{"formula": "Co(0001) (clean surface)", "case": "surface Co atom (bonded to 9 Co, and to C of the adsorbate; 0.1 Å above the adsorbate-free surface's top heavy atom; one of 6 alike) beside reacted AlMe3 (split into CH3Al (on Co) and 2 × CH3 (on Co)), θ = 1.19 nm⁻²", "xc": "r2SCAN+rVV10", "remark": "other products may be lower", "shortest Co–Co bond [Å]": 2.42, "largest bonded Co–Co distance [Å]": 2.50, "Co–C bond length to the adsorbate [Å]": 2.15}